Calculated properties

Crystal	Case	Method	Remark	Result
polar Pca2₁ phase of ZrO2 with 12.5 cat.% Al and 12.5 cat.% Nb	cell relaxed to zero stress, single Zr24Al4Nb4O64 SQS, lowest-energy polarization inversion path found with no imposed uniformity, 32 f.u.	DFT-PBEsol	not checked against measurements	switching barrier 7.2 meV per formula unit
polar orthorhombic (Pca21) ZrO2 with Sr on 3.12% of the cation sites and compensating vacancies on 1.56% of the O sites	(001) film at 0% biaxial strain, one quasi-random Zr31SrO63 cell, uniform polarization reversal with oxygen crossing the cation planes, through Pbcm	DFT (LDA)	not checked against measurements	switching barrier 132.7 meV per formula unit; energy of the reversed state relative to the start, with the dopants left in place -0.1 meV per formula unit; spontaneous polarization (half the charge switched along c) 64.6 μC/cm²
wurtzite-type AlN with zinc substituted on 8.33% and silicon on 8.33% of the cation sites	zero pressure, single Al40Zn4Si4N48 SQS realization, uniform (no nucleation or domain walls) switching through the layered hexagonal structure	HSE06 on r2SCAN+rVV10 geometries	not checked against measurements	switching barrier 254.9 meV per formula unit
polar o-ZrO2 co-doped with cation-site Nb (3.12%) and anion-site N (1.56%)	zero stress, single Zr31NbO63N SQS, homogeneous polarization switching via the tetragonal phase	HSE06 on r2SCAN+rVV10 geometries	not checked against measurements	switching barrier 37.9 meV per formula unit
polar Pca2₁ phase of Hf0.5Zr0.5O2 with 6.25 cat.% Y and compensating vacancies on 1.56% of O sites	ε = -3% (biaxial), (111) film, Hf15Zr15Y2O63 SQS supercell, uniform P reversal, spacer and polar layers trading places	r2SCAN+rVV10	not checked against measurements	switching barrier 36.6 meV per formula unit; energy of the reversed state relative to the start, with the dopants left in place 20.3 meV per formula unit; spontaneous polarization (half the charge switched along c) 53.4 μC/cm²; spontaneous polarization (normal to the film) 32.2 μC/cm²
wurtzite AlN doped with 4.17% La on the cation sites	zero pressure, single Al46La2N48 SQS realization, uniform (no nucleation or domain walls) switching through the layered hexagonal structure	r2SCAN+rVV10	not checked against measurements	switching barrier 268.0 meV per formula unit; energy of the reversed state relative to the start, with the dopants left in place 0.0 meV per formula unit; spontaneous polarization (half the charge switched along c) 131.6 μC/cm²
HfO2 in space group Pca2₁ (No. 29)	(011) film, ε_xx = ε_yy = -2%, lowest unconstrained switching pathway found, 32 f.u. switched	DFT (LDA)	not checked against measurements; the path passes a structure below both polar states	switching barrier 24.6 meV per formula unit
polar Pca2₁ phase of ZrO2 with 6.25 cat.% Cr and compensating vacancies on 1.56% of O sites	zero external stress, single Zr30Cr2O63 SQS cell, concerted ferroelectric switching by O migration across the cation layers via Pbcm	r2SCAN+rVV10	not checked against measurements	switching barrier 167.3 meV per formula unit; energy of the reversed state relative to the start, with the dopants left in place 30.7 meV per formula unit; spontaneous polarization (half the charge switched along c) 73.1 μC/cm²
polar Pca2₁ phase of ZrO2 with 6.25 cat.% Gd and compensating vacancies on 1.56% of O sites	ε = +2% (biaxial), (001) film, Zr30Gd2O63 SQS supercell, uniform P reversal, spacer and polar layers trading places	DFT-PBEsol	not checked against measurements	switching barrier 13.2 meV per formula unit; energy of the reversed state relative to the start, with the dopants left in place -1.4 meV per formula unit; spontaneous polarization (half the charge switched along c) 41.6 μC/cm²
polar Pca2₁ phase of ZrO2 with 6.25 cat.% Sc and compensating vacancies on 1.56% of O sites	zero stress, single Zr30Sc2O63 SQS cell, homogeneous polarization switching with polar and spacer layers interchanged	HSE06 on r2SCAN+rVV10 geometries	not checked against measurements	switching barrier 35.3 meV per formula unit
wurtzite-type AlN with magnesium substituted on 16.7% and tantalum on 8.33% of the cation sites	biaxially strained (-3%) (0001) film, single Al36Mg8Ta4N48 SQS, coherent polarization reversal through the layered hexagonal phase	DFT-r2SCAN	not checked against measurements	switching barrier 566.1 meV per formula unit; energy of the reversed state relative to the start, with the dopants left in place 6.3 meV per formula unit; spontaneous polarization (half the charge switched along c) 142.2 μC/cm²
polar orthorhombic (Pca21) Hf0.5Zr0.5O2 with W on 12.5% of the cation sites and compensating vacancies on 6.25% of the cation sites	stress-free, one quasi-random Zr14Hf12W4O64 cell, lowest unconstrained path found for polarization reversal in 32 formula units	HSE06 on r2SCAN+rVV10 geometries	not checked against measurements; the polar phase is strongly distorted	switching barrier 57.6 meV per formula unit